Calculated properties

The etch step (*N)2SiF2 + H2O(g) → (*N)SiF2(OH) + *NH (H2O breaking the Si-N back bond; once the site has reacted with 1 HF; the site also has a dative bond to *NH2) on β-phase Si₃N₄ (0001) surface functionalized with fluorine at 6.0 atoms/nm² and NH at 6.0 groups/nm² (1.50 nm² cell) was studied in r2SCAN+rVV10 (remark: charges from the smooth valence density), where its total Bader charge of the atoms that came from the gas (at the transition state) equals -0.12 e.

Within r2SCAN+rVV10, the etch step (*O)3SiF + CF2(g) → (*O)2SiF-CF2-*O (CF2 inserting into the Si-O back bond) on non-crystalline SiO₂ bearing 4.1 fluorine atoms per nm² (at a site with one Si that starts bonded to F at 1.56, O at 1.61, O at 1.62 and O at 1.64 Å, whose 1.62 Å bond breaks, 1.45 nm² cell) (remark: one patch of a glass that a learned potential made; one site of one small amorphous model; the surface is metastable, as it has a lower form; charges from the smooth valence density) is found to have a total Bader charge of the atoms that came from the gas (at the transition state) of -0.09 e and a total Bader charge of the atoms that came from the gas (with the products adsorbed) of -0.12 e.

The etch step SF4(g) → F (on 2 Zn) + SF3 (on 1 O) (SF4 breaking its S-F bond) on bare (10-10)-oriented wurtzite ZnO surface (1.34 nm² cell) was studied in r2SCAN+rVV10 (remark: the saddle covers only a later part of the step; charges from the smooth valence density), where its total Bader charge of the atoms that came from the gas (at the transition state) equals -0.29 e.

The etch step SF4(g) → F (on 1 Al) + SF3 (on 1 O) (SF4 breaking its S-F bond) on adsorbate-free α-Al₂O₃(1-102) (1.22 nm² cell) was studied in r2SCAN+rVV10 (remark: charges from the smooth valence density), where its total Bader charge of the atoms that came from the gas (with the products adsorbed) equals -0.33 e.

Within r2SCAN+rVV10, the reaction SbH3(g) → SbH2* + H* (dissociative adsorption; SbH2 goes to the In atom and H to the P atom) at two bonded surface atoms (bare In and bare P) on clean (110) surface of InP (1.47 nm² cell) (remark: charges from the smooth valence density) is found to have a total Bader charge of the atoms that came from the gas (at the transition state) of -0.04 e and a total Bader charge of the atoms that came from the gas (with the products adsorbed) of -0.56 e.

Within r2SCAN+rVV10, the reaction AlMe2(OiPr) → AlMe(OiPr)* + Me* (dissociative adsorption) on bare monoclinic ZrO₂(-111) (1.33 nm² cell) (remark: charges from the smooth valence density) is found to have a total Bader charge of the atoms that came from the gas (at the transition state) of 0.23 e and a total Bader charge of the atoms that came from the gas (with the products adsorbed) of 0.33 e.